First-principles data

| Compound | Symmetry | Theory | Remark | Result |
|---|---|---|---|---|
| OsY<sub>2</sub>C<sub>2</sub> | Pnma, No. 62 | r²SCAN | - | volume 16 Å³ per atom |
| CsAsSe<sub>3</sub>(10-2) surface | P2<sub>1</sub>/c, No. 14 | r²SCAN | on (10−2), next to Se | barrier to splitting gaseous H2 in r2SCAN 1.112 eV; transition-state energy for splitting H2 in r2SCAN 1.11 eV; energy of H2's fragments side by side in r2SCAN 0.34 eV |
| Cd<sub>2</sub>SiO<sub>4</sub> | R-3, No. 148 | HSE | - | theoretical least direct gap 3.40 eV; theoretical band gap with spin-orbit coupling 3.40 eV |
| Co<sub>2</sub>NaB<sub>2</sub> | I4/mmm, No. 139 | r²SCAN | - | formation energy 0.0 eV per atom |